DFT results

amorphous oxide of Ga and Zn in the atomic ratio 1:2, O atom (bonded to 1 Ga and 2 Zn at 1.92 to 1.94 Å), pristine, quenched model 2 | DFT (r2SCAN) (remark: such values missed their lab check; a learned potential made the glass) | ¹⁷O quadrupolar coupling constant C_Q: 5.04 MHz | ηQ: 0.89
a single Pt adatom on Ni(110) | transition-state theory on RPBE (remark: the same calculation in r2SCAN+rVV10 missed its lab check on barriers; the prefactor is assumed, and may be tenfold off) | exchange frequency per pathway with a surface atom at 25 °C: 9500 s⁻¹ | exchange frequency per pathway with a surface atom at 100 °C: 420000 s⁻¹ | exchange frequency per pathway with a surface atom at 250 °C: 3.2e+07 s⁻¹ | exchange frequency per pathway with a surface atom at 400 °C: 3.4e+08 s⁻¹
WOBr/W(110) | r2SCAN+rVV10//rev-vdW-DF2 (remark: the same calculation in rev-vdW-DF2 missed its lab check on binding energies) | adsorption free energy in the harmonic approximation at 200 °C and 10 Pa: -5.35 eV | adsorption free energy in the harmonic approximation at 300 °C and 10 Pa: -5.05 eV | adsorption free energy in the harmonic approximation at 400 °C and 10 Pa: -4.75 eV
Cu in Fm-3m, no. 225, Cu-site Sb impurity at the 60° dislocation (b = 1/2⟨110⟩), dislocation with b = 1/2⟨110⟩ lying along ⟨110⟩ in the (111) slip plane, defect–image distance 7.6 Å along the line | DFT (PBEsol) | Sb nearest-neighbour distance at the dislocation core: 2.56 angstrom | Loewdin partial charge of the antimony atom at the dislocation core: -0.73 e | distance r from the core center, most stable site: 3.5 angstrom | excess Voronoi cell volume at its preferred segregation site in the solute-free core: 5.9 %
reaction between adsorbed IrCl and adsorbed H giving adsorbed Ir and adsorbed HCl on Si-terminated IrSi(011) (indexed with b < a < c) | r2SCAN+rVV10//rev-vdW-DF2 (remark: the same calculation in rev-vdW-DF2 missed its lab check; only an estimate, as no saddle converged) | ΔE‡ from the separately adsorbed reactants: 1.90 eV
a (111) superlattice of perovskite SrTiO3 and SrZrO3, 1 and 3 cation planes in turn, stress-free, space group P21/c, pseudocubic axes a ≤ b ≤ c | DFT (PBEsol) (remark: not checked against measurements) | lattice constant a: 4.033 angstrom | b lattice parameter: 4.046 angstrom | lattice parameter c: 4.046 angstrom | V per formula unit: 66.03 Å³ | mean bridging-anion bond angle between neighbouring octahedra: 158.1 degrees | maximum deviation from 90° of the angles between lattice vectors: 0.2 degrees
SiI4 surface species on a NbSi2(10-12) slab with silicon termination | rev-vdW-DF2 (remark: some starts fell apart, so it may be short-lived) | closest I(ads)–Nb(surf) contact: 2.99 angstrom | longest I-Si bond length in the adsorbate: 2.59 angstrom
I_Si defect 3.8 Å beneath the Co/Si-terminated (110) surface of CoSi2 | BEEF-vdW on rescaled rev-vdW-DF2 geometries (remark: the same calculation in rev-vdW-DF2 missed its lab check on pure metals) | substitution energy of I for Si (I referenced to gas-phase HI minus ½ H2, Si to solid Si): 3.67 eV
β-Si3N4 (0001) with surface densities of 6.0 nm⁻² for NH2 and 6.0 nm⁻² for NH, surface N atom (bonded to H and Si, and to Si of the adsorbate; accepting an H bond from N, donating an H bond to N; level with the adsorbate-free surface's top heavy atom) beside the adsorbed product of the step N-SiH(NMe2)2* + NH3 → N-SiH(NH2)(NMe2)* + HNMe2 (earlier: SiH(NMe2)3 binds at N-H and loses NMe2 as HNMe2), coverage = 0.67/nm2 | r2SCAN+rVV10 (remark: the product may have lower forms) | d_N-H: 1.02 angstrom | d_N-Si: 1.72 angstrom | N(surface)-Si(adsorbate) bond distance: 1.71 angstrom | H···A hydrogen-bond length (accepted from N): 2.35 angstrom | H···A contact length of the donated hydrogen bond (A = N): 1.95 angstrom
bare Mo(110) slab, Cl atom (bonded to 3 Mo of the surface) of the adsorbed product of the step HfCl4 → HfCl3* + Cl*, coverage = 0.89/nm2 | r2SCAN on r2SCAN+rVV10 geometries (remark: the product may have lower forms) | ground-state Bader charge of Cl: -0.65 e | q_Bader(Cl) with the core hole (hole charge included): -0.12 e | extra electrons in the adsorbate's Bader volumes with the core hole relative to the ground state (overestimate of charge transfer): 0.54
O-deficient, K-doped monoclinic ZrO2 (P21/c), 6.25% of cation sites holding K and 4.69% of O sites empty for charge neutrality, unstressed, disorder represented by a single Zr30K2O61 quasirandom cell | hybrid DFT (HSE06) (remark: not checked against measurements) | average ion-clamped dielectric constant ε∞: 4.36
the aqueous oxidation of the Ge-H bond of GeH(GeH3)2-H (a cluster model of germanium) by Br2, 3 further explicit waters, etchant at 1 mol/L | LC-ωPBE-D3(BJ)/SMD//B3LYP-D4 (remark: this method missed its lab check) | Gibbs free energy of association of the separated reactants into the reactant complex at 25 °C: 56.7 kJ/mol | G_rel of the product complex (25 °C, reference: infinitely separated reactants): -208.8 kJ/mol
Ge(100)-2×1 saturated with one OH and one H per dimer (OH groups aligned on one side of the row), band of the bend of OH bonded to Ge (the lower in wavenumber of 2 such; one mode per cell) at the reacting site after the step O-H* + HfCl4 → O-HfCl3* + HCl, 1.3 nm² surface cell | rev-vdW-DF2 (remark: not checked against measurements; the product may have lower forms) | IIR per cell (E ⊥ surface): 14 km/mol
NH2/NH3-terminated AlN(0001) (3:1, one ligand on every top Al) after HF adsorption at 1.0 nm⁻², 1.00 nm² supercell | r2SCAN+rVV10 (remark: from a provisional projection; the polar slab has an unscreened field) | avg. ICOHP (Al–N back bonds, intact), before modification, surface Al binding 1 added F: -5.86 eV | post-modification mean ICOHP of surviving back bonds to N at surface Al bonded to 1 added F: -5.73 eV
fcc Al Σ9 (221)[1-10] symmetrical tilt grain boundary with Bi impurity, areal solute density 1/0.96 nm⁻² | DFT (r2SCAN) (remark: only its sign was checked against measurements) | effect of solute on work of separation, per solute atom, Rice-Wang (positive = cohesion-enhancing, negative = embrittling), without solute rearrangement to other surface sites: -1.44 eV | change in ideal work of separation per area, solute remaining where cleavage leaves it: -0.24 J m⁻²
reaction Ru(cymene)(chd)* → Ru(cyclo[CH2CHCHCHCHCH])(cymene)* + H* on Ru(10-11), chd: 1,3-cyclohexadiene, cymene: p-cymene | harmonic transition-state theory on optB88-vdW//rev-vdW-DF2 (remark: the same calculation in rev-vdW-DF2 missed its lab check on barriers; a lower path, on which other bonds change too, may exist) | lg(k_fwd/s⁻¹) at 200 °C: 6.4 | lg(k_fwd/s⁻¹) at 300 °C: 7.6 | lg(k_fwd/s⁻¹) at 400 °C: 8.4 | log10(k_rev/s⁻¹) at 300 °C, per site at unit coverages: -21.4 | log10 of the probability of reaction per surface impingement from the gas at 300 °C: 0.0
monolayer WSe2 with an adsorbed Sb_6 cluster, lowest-lying isomer found, unreacted with the support | r2SCAN+rVV10 (remark: this method missed its lab check) | energy gain per atom on clustering of isolated adatoms (positive if clustering is favorable): 2.11 eV | detachment energy of one atom to an isolated adatom: 2.58 eV | Eb/n relative to isolated gas-phase atoms (positive = bound): 2.36 eV | fragmentation energy, N → 4 + 2 atoms, both fragments adsorbed: 1.35 eV | fragmentation energy, N → 3 + 3 atoms, both fragments adsorbed: 2.57 eV
gaseous AlEt3(SMe2) | PBE0-D3(BJ) | central-atom-to-ligand Al-C distance: 1.986 angstrom | central-atom-to-ligand Al-S distance: 2.510 angstrom | IAO atomic charge at the Al center: 0.92 e | atoms-in-molecules (AIM) charge of the central Al atom: 2.30 e
α-quartz SiO2(0001) with a geminal silanol density of 9.7 nm⁻², etch step (*O)2SiF2 + HCl(g) + H2O(g) → (*O)SiClF2 + *OH + H2O(g) (HCl breaking the Si-O back bond, with H2O as the proton's relay), cell area 1.44 nm² | HSE06-D3(BJ)//r2SCAN+rVV10 with a CCSD(T) cluster correction (remark: not checked against measurements) | overall reaction energy (isolated reactants to isolated products): 0.77 eV | energy of reaction from infinitely separated reactants to surface-bound products prior to desorption: 0.23 eV
(2×1) Si(100) with one fluorine atom chemisorbed on each atom of the surface dimers, etch step (*Si)2(*SiF)SiF + H2O(g) + H2O(g) → (*Si)2(*SiF)Si(OH) + HF(g) + H2O(g) (H2O replacing F, with a second H2O as the proton's relay), cell area 1.18 nm² | HSE06-D3(BJ)//r2SCAN+rVV10 with a ωB97M-V cluster correction (remark: r2SCAN+rVV10 missed its lab check on barriers; the saddle covers only part of the step) | Ea (from the adsorbed state): 0.49 eV | relative TS energy (separated reactants = 0): -0.57 eV | reverse barrier height measured from the adsorbed product state: 0.20 eV | overall reaction barrier, taken as the greatest climb from any state to a later one on the energy profile including desorption: 1.34 eV
the gas-phase dissociative ionization e⁻ + Zn(allyl)Cl → Zn(allyl)⁺ + Cl + 2 e⁻ | ωB97M-V//ωB97X-D3(BJ) (remark: not checked against measurements) | thermochemical threshold at 0 K: 11.58 eV
Al(C2H5)3F on the Al/Ir-terminated (110) surface of IrAl | rev-vdW-DF2 (remark: a bond is so stretched that an adsorbate may be little more than its pieces) | closest Al(ads)–Ir(surf) contact: 2.54 angstrom | d_min(Al_ads-Al_surf): 2.82 angstrom | closest C(ads)–Ir(surf) contact: 2.27 angstrom | closest C(ads)–Al(surf) contact: 2.54 angstrom | closest H(ads)–Al(surf) contact: 2.03 angstrom | closest F(ads)–Al(surf) contact: 1.90 angstrom
gaseous Hf(nPr)(NMe2)3 | PBE0-D3(BJ) | central-atom-to-ligand Hf-C distance: 2.248 angstrom | central-atom-to-ligand Hf-N distance: 2.023 angstrom | IAO atomic charge at the Hf center: 1.35 e | atoms-in-molecules (AIM) charge of the central Hf atom: 2.38 e
low-density a-InGaZnO4 (ρ = 4.75 g/cm³), O atom (bonded to 2 In and 1 Ga; 3.25 Å from the defect) at an O vacancy (charge 0; the missing O was bonded to 1 In and 2 Zn; nearest metals In at 2.0 Å, Zn at 2.2 Å, Zn at 2.6 Å, Ga at 3.1 Å and Ga at 3.3 Å) | LAK on r2SCAN geometries (remark: such values missed their lab check; a learned potential made the glass; includes a lasting rearrangement of the glass; the sign means little, as η is near 1) | ¹⁷O quadrupolar coupling constant C_Q: 3.27 MHz
otherwise clean Si(001)-2×1 with one C atom occupying the closest equivalent top site that is not bonded to the site, reaction SiH2* → SiH* + H* (decomposition of an adsorbed fragment; the group's H moves to a surface Si atom that is bonded to its site) bridging neighbouring atoms of two dimers in one row (Si and Si), 2.36 nm² supercell | RPBE//r2SCAN+rVV10 (remark: not checked against measurements; a state with two lone dangling bonds may have a lower, spin-polarized form) | energy of reaction: -0.11 eV
gas-phase reaction LaCp2(nPr) → LaCp2 + nPr | a collision-limit estimate on ωB97M(2)//PBE0-D3(BJ) (remark: not checked against measurements) | log10 of an upper bound on the high-pressure rate constant in s⁻¹ at 200 °C: -9.9 | log10 of an upper bound on the high-pressure rate constant in s⁻¹ at 300 °C: -4.9 | log10 of an upper bound on the high-pressure rate constant in s⁻¹ at 400 °C: -1.3
an extra Pb atom in amorphous InGaZnO4, charge +4, Fermi level at mid-gap, mean over cells' lowest sites | DD-PBE0 on r2SCAN geometries (remark: not checked against measurements; a learned potential made the glass) | E_sol vs. isolated Pb atom: -3.93 eV
[Au(C2H3O2)(H2O)3]2+ cation in aqueous media, square planar, singlet, ligand bound by 1 carboxyl O; ligand, in any protonation state: acetate | B3LYP-D4/C-PCM with 12 explicit outer waters | ⟨r(Au–O_carboxyl)⟩: 1.997 angstrom | average Au–OH₂ bond length: 2.005 angstrom | no. of H-bonds donated to outer H₂O: 5 | number of hydrogen bonds accepted from outer-sphere water molecules: 1
amorphous In-Ga-Zn oxide (In:Ga:Zn = 5:1:3), In atom (bonded to 6 O at 2.12 to 2.41 Å), defect-free, quenched sample 3 | r2SCAN with semicore states (remark: such values missed their lab check, which had only other elements; a learned potential made the glass) | ¹¹⁵In quadrupolar coupling constant C_Q: 171 MHz
TaN in P-6m2, C migration by the interstitial mechanism, at rest C takes a site of N and pushes that atom out, at the highest saddle for diffusion in three dimensions, C next to 3 Ta and 3 N | DFT (r2SCAN) | minimum C-Ta distance: 1.97 angstrom | minimum C-N distance: 2.11 angstrom | separation of the carbon atom from the closest ideal C-neighboring nitrogen lattice site: 1.81 angstrom | C hop length: 1.85 angstrom
gaseous MoCl2(NH2), name: amidodichloromolybdenum | CCSD(T)//ωB97X-D3(BJ) (remark: not checked against measurements) | vertical ionization energy: 8.56 eV | adiabatic ionization energy (AIE): 8.28 eV | vertical EA: 1.08 eV | adiabatic electron affinity: 1.52 eV | vertical electron detachment energy of the anion: 2.64 eV
8-formula-unit perovskite BaTiO3 cell containing 2 La in place of Ba and 1 vacant Ba site, most favorable arrangement found, cell and ions relaxed, space group Cm (No. 8), referred to pseudo-cubic axes a ≤ b ≤ c | PBEsol on r2SCAN+rVV10 geometries (remark: this method missed its lab check) | a-axis high-frequency permittivity ε∞: 6.30 | optical dielectric constant along the b axis: 6.27 | optical-frequency dielectric constant for E ∥ c: 6.27